Crystal	Space group	Case	Method	Remark	Result
rock-salt MgO supercell with 1 of its 16 Mg atoms replaced by Be	-	(001) film clamped to the lattice of TiN, space group Cm, pseudocubic axes a ≤ b, single domain at 0 K and fixed strain	DFT (LDA)	the same calculation in r2SCAN+rVV10 missed its lab check; r2SCAN+rVV10 misses the rise in permittivity seen in real (Be,Mg)O films	mean static permittivity 10.1; static permittivity normal to the film 9.50; static permittivity along a 10.4; static permittivity along b 10.4; static permittivity along c 9.50
a-In-Zn-O (cation ratio In:Zn = 5:1)	-	O atom (bonded to 4 In at 2.09 to 2.40 Å) (the higher in coupling of 2 such), melt-quench model no. 2, without defects	DFT (r2SCAN)	such values missed their lab check; a learned potential made the glass	quadrupole coupling C_Q of ¹⁷O 4.72 MHz; field-gradient asymmetry η 0.17
reaction of adsorbed NH3 with adsorbed I to form adsorbed NH2 and adsorbed HI on the Si-terminated (111) facet of NiSi2	-	-	rev-vdW-DF2	not checked against measurements	reaction energy (each species adsorbed separately) 1.12 eV
amorphous In-Ga-Zn oxide (In:Ga:Zn = 5:1:6)	-	In atom (neighbours O at 2.00, 2.06, 2.09 and 2.13 Å; nearest metal Zn at 3.06 Å; 2.46 Å from the defect) at an O vacancy (charge +1; the missing O was bonded to 3 In and 1 Zn; nearest metals Zn at 1.8 Å, In at 2.3 Å, In at 2.5 Å, In at 2.8 Å and In at 2.9 Å)	LAK on r2SCAN geometries	not checked against measurements; a learned potential made the glass; it may ionize in a larger cell; the isotropic part lacks core polarization; this form is never the stable one in HSE06	isotropic ¹¹⁵In hyperfine coupling 65.0 MHz; principal ¹¹⁵In hyperfine value (smallest in size) 60.0 MHz; principal ¹¹⁵In hyperfine value (middle in size) 61.0 MHz; principal ¹¹⁵In hyperfine value (largest in size) 75.0 MHz
a-Ga-Zn-O (cation ratio Ga:Zn = 2:1)	-	Ga atom (bonded to 4 O at 1.80 to 1.87 Å) (the lower in coupling of 2 such), melt-quench model no. 1, without defects	HSE06 on r2SCAN geometries	such values missed their lab check; a learned potential made the glass	quadrupole coupling C_Q of ⁷¹Ga -13.8 MHz
CH2NC* ⟶ CH2* + CN* dissociation on the mixed Ru/Si-terminated (110) facet of RuSi (CsCl type)	-	-	rev-vdW-DF2	-	N-C distance in the transition state (breaking bond) 2.16 Å; magnitude of the transition state's imaginary frequency (rigid slab) 274 cm-1; net Bader charge on the adsorbate in the transition state -0.59 e; zero-point correction to the forward barrier -0.09 eV
SiH3Cl on α-cristobalite SiO2(101) with 4.9 single silanols per nm²	-	associative (non-dissociative) adsorption at 0.61 nm⁻²	r2SCAN+rVV10	-	shortest hydrogen bond (O-H···Cl, from the surface's H to the acceptor) 2.34 Å; largest change in Si-Cl bond length on adsorption 0.034 Å; largest change in Si-H bond length on adsorption -0.006 Å
gas-phase dissociative ionization e⁻ + GeCl4(PMe3) → GeCl4 + PMe3⁺ + 2 e⁻	-	-	PBE0-D3(BJ)//ωB97X-D3(BJ)	not checked against measurements	thermochemical threshold energy at 0 K 8.10 eV
amorphous InGaZnO4	-	O atom (bonded to 1 In and 2 Ga; to 1 In, 2 Ga and 1 Zn without the defect; 3.87 Å from the defect) at interstitial H (charge -1; as a hydroxyl; nearest metals Zn at 2.4 Å, Ga at 2.5 Å, Ga at 2.5 Å, In at 2.7 Å and Zn at 3.2 Å)	LAK on r2SCAN geometries	such values missed their lab check; a learned potential made the glass; metals trap two of the electrons, and in HSE06 such forms are almost never as stable as charge +1; includes a lasting rearrangement of the glass	quadrupole coupling C_Q of ¹⁷O 3.90 MHz
interstitial H near SiO2 on polar GaN faces	-	N-face (000-1) GaN against SiO2, interface 2, 4.8 Å into the GaN, neighbours 1 N (charge +1) or 3 Ga (charge -1)	hybrid DFT (HSE06)	one site in one model; one charge is only metastable; this method missed its lab check; includes rebonding	vertical level above valence band of GaN (charge 0 to +1) 0.00 eV; relaxation energy after the vertical transition (charge 0 to +1) 3.80 eV; mass-weighted displacement ΔQ between the charge states (+1/0) 7.9 amu^½ Å
HfF4 surface with (100) orientation	-	reaction Hf(acnac)2* + 2 F* → Hf vacancy + HfF2(acnac)2(g) (acnac = 4-iminopent-2-en-2-olate) at a top Hf atom (originally bonded to 6 F), in-plane supercell area: 1.52 nm2	HSE06-D3(BJ)//r2SCAN+rVV10	not checked against measurements; a state may be metastable	desorption energy of the etch product 3.66 eV
NiAl	#221	ledge along [1-10] on the (110)-oriented surface, stepped (2 2 -1) surface, terraces 5.7 Å across, non-reconstructed one-layer step, edge termination of second-lowest PBEsol formation energy with chemical potentials halfway between their limits, most undercoordinated atom Ni (7 neighbors), depleted in Al by 0.5 atoms per repeat length relative to bulk and terraces, values for the Al with 11 neighbors inside a 2.98 Å radius	DFT (PBEsol)	-	outward displacement from the bulk site (normal to the vicinal surface) 0.12 Å; mean change in its bond lengths from the bulk 0.7 %
a Mo vacancy near the interface of h-BN on monolayer MoS2	-	3.1 Å into the monolayer MoS2 from interface 2, at a site bonded to 6 S	HSE06+D3(BJ)	one site in one model; the carrier is trapped on other atoms nearby; a broken-symmetry spin state; this method missed its lab check	isotropic Mo-95 hyperfine coupling of the atom with the most spin (charge state -1) 51.2 MHz
adsorbed CH3CH(CH3)C(CH3)CH3 on Ru(10-15)	-	-	rev-vdW-DF2	-	net Bader charge on the adsorbate -0.08 e; work function change on adsorption (one adsorbate per 1.35 nm²) -0.79 eV; highest harmonic wavenumber of the adsorbate 3026 cm-1
gas-phase reaction HF + cyclo[OSiH2OSiH2OSiH2] → HOSiH2OSiH2OSiH2F	-	second reactant: a molecular model of a siloxane ring of three Si; surface modeled: silica	CCSD(T)//ωB97X-D3(BJ)	not checked against measurements	reaction enthalpy at 298 K -54.5 kJ/mol
amorphous In-Ga-Zn oxide (In:Ga:Zn = 1:3:6)	-	O atom (bonded to 1 In, 1 Ga and 2 Zn; 3.90 Å from the defect) at interstitial H (charge -1; as a hydroxyl; nearest metals Zn at 2.4 Å, Ga at 2.4 Å, Zn at 2.6 Å, Ga at 2.9 Å and Zn at 3.2 Å)	DFT (r2SCAN)	not checked against measurements; a learned potential made the glass; it may ionize in a larger cell; metals trap two of the electrons, and in HSE06 such forms are almost never as stable as charge +1; without the cell's charged background, about 0.2 eV higher per unit of positive charge; with the core hole its sign may differ	initial-state O 1s binding-energy shift (relative to its element's mean in the defect-free film) -0.11 eV; initial-state O 1s binding-energy shift (relative to the same atom without the defect) -0.09 eV